compound & symmetry & theory & result \\
\hline
Hf2PdCu3 & P4mm & r2SCAN meta-GGA & imaginary dielectric function ε$_{2}$ (interband only) at 3 eV 14; imaginary dielectric function ε$_{2}$ (interband only) at 5 eV 12 \\
TlPbIrO4 & Imma & r2SCAN meta-GGA & imaginary dielectric function ε$_{2}$ (interband only) at 0.5 eV 36; imaginary dielectric function ε$_{2}$ (interband only) at 0.75 eV 19; imaginary dielectric function ε$_{2}$ (interband only) at 1 eV 21; imaginary dielectric function ε$_{2}$ (interband only) at 1.25 eV 13; imaginary dielectric function ε$_{2}$ (interband only) at 1.5 eV 4.4; imaginary dielectric function ε$_{2}$ (interband only) at 2 eV 2.5 \\
CaCuGe & P6$_{3}$/mmc & r2SCAN meta-GGA & imaginary dielectric function ε$_{2}$ (interband only) at 3 eV 4.5; imaginary dielectric function ε$_{2}$ (interband only) at 5 eV 5.9 \\
Mg6AuZn5 & P2/m & r2SCAN meta-GGA & imaginary dielectric function ε$_{2}$ (interband only) at 0.5 eV 75; imaginary dielectric function ε$_{2}$ (interband only) at 0.75 eV 69; imaginary dielectric function ε$_{2}$ (interband only) at 1 eV 81; imaginary dielectric function ε$_{2}$ (interband only) at 1.25 eV 48; imaginary dielectric function ε$_{2}$ (interband only) at 1.5 eV 24; imaginary dielectric function ε$_{2}$ (interband only) at 2 eV 8.3 \\
MgMnGe & P4/nmm & r2SCAN meta-GGA & imaginary dielectric function ε$_{2}$ (interband only) at 0.5 eV 7.6; imaginary dielectric function ε$_{2}$ (interband only) at 0.75 eV 7.9; imaginary dielectric function ε$_{2}$ (interband only) at 1 eV 12; imaginary dielectric function ε$_{2}$ (interband only) at 1.25 eV 12; imaginary dielectric function ε$_{2}$ (interband only) at 1.5 eV 16; imaginary dielectric function ε$_{2}$ (interband only) at 2 eV 19 \\
Nb$_{6}$Mo$_{5}$Ir & Immm & r2SCAN meta-GGA & imaginary dielectric function ε$_{2}$ (interband only) at 0.5 eV 113; imaginary dielectric function ε$_{2}$ (interband only) at 0.75 eV 55; imaginary dielectric function ε$_{2}$ (interband only) at 1 eV 41; imaginary dielectric function ε$_{2}$ (interband only) at 1.25 eV 39; imaginary dielectric function ε$_{2}$ (interband only) at 1.5 eV 39; imaginary dielectric function ε$_{2}$ (interband only) at 2 eV 30 \\
YMg$_{11}$Pd & C2/m & r2SCAN meta-GGA & imaginary dielectric function ε$_{2}$ (interband only) at 0.5 eV 114; imaginary dielectric function ε$_{2}$ (interband only) at 0.75 eV 66; imaginary dielectric function ε$_{2}$ (interband only) at 1 eV 37; imaginary dielectric function ε$_{2}$ (interband only) at 1.25 eV 27; imaginary dielectric function ε$_{2}$ (interband only) at 1.5 eV 26; imaginary dielectric function ε$_{2}$ (interband only) at 2 eV 20 \\
Sr$_{2}$NiZn$_{3}$Ga$_{4}$ & P$\bar{4}$m2 & r2SCAN meta-GGA & imaginary dielectric function ε$_{2}$ (interband only) at 0.5 eV 77; imaginary dielectric function ε$_{2}$ (interband only) at 0.75 eV 36; imaginary dielectric function ε$_{2}$ (interband only) at 1 eV 25; imaginary dielectric function ε$_{2}$ (interband only) at 1.25 eV 22; imaginary dielectric function ε$_{2}$ (interband only) at 1.5 eV 27; imaginary dielectric function ε$_{2}$ (interband only) at 2 eV 12 \\
CaSc2Cu3 & P4/mmm & r2SCAN meta-GGA & imaginary dielectric function ε$_{2}$ (interband only) at 3 eV 7.5; imaginary dielectric function ε$_{2}$ (interband only) at 5 eV 6.5 \\
BaRu2In9 & P6/mmm & r2SCAN meta-GGA & imaginary dielectric function ε$_{2}$ (interband only) at 3 eV 17; imaginary dielectric function ε$_{2}$ (interband only) at 5 eV 6.8 \\
Zr$_{5}$Al$_{2}$C$_{3}$ & R$\bar{3}$m & r2SCAN meta-GGA & imaginary dielectric function ε$_{2}$ (interband only) at 3 eV 14; imaginary dielectric function ε$_{2}$ (interband only) at 5 eV 9.6 \\
ZrCuAuAl & P-6m2 & r2SCAN meta-GGA & imaginary dielectric function ε$_{2}$ (interband only) at 3 eV 14; imaginary dielectric function ε$_{2}$ (interband only) at 5 eV 12 \\
Ba$_{3}$Sr$_{2}$Al$_{5}$Sn & P$\bar{6}$m2 & r2SCAN meta-GGA & imaginary dielectric function ε$_{2}$ (interband only) at 3 eV 13; imaginary dielectric function ε$_{2}$ (interband only) at 5 eV 4.2 \\
Ca2Ni3 & Cmce & r2SCAN meta-GGA & imaginary dielectric function ε$_{2}$ (interband only) at 3 eV 10; imaginary dielectric function ε$_{2}$ (interband only) at 5 eV 4.9 \\
ScPd2Al3 & P6/mmm & r2SCAN meta-GGA & imaginary dielectric function ε$_{2}$ (interband only) at 0.5 eV 75; imaginary dielectric function ε$_{2}$ (interband only) at 0.75 eV 34; imaginary dielectric function ε$_{2}$ (interband only) at 1 eV 23; imaginary dielectric function ε$_{2}$ (interband only) at 1.25 eV 13; imaginary dielectric function ε$_{2}$ (interband only) at 1.5 eV 11; imaginary dielectric function ε$_{2}$ (interband only) at 2 eV 11 \\
Ni$_{2}$PtSi$_{2}$ & P4/mbm & r2SCAN meta-GGA & imaginary dielectric function ε$_{2}$ (interband only) at 0.5 eV 28; imaginary dielectric function ε$_{2}$ (interband only) at 0.75 eV 26; imaginary dielectric function ε$_{2}$ (interband only) at 1 eV 30; imaginary dielectric function ε$_{2}$ (interband only) at 1.25 eV 29; imaginary dielectric function ε$_{2}$ (interband only) at 1.5 eV 23; imaginary dielectric function ε$_{2}$ (interband only) at 2 eV 19 \\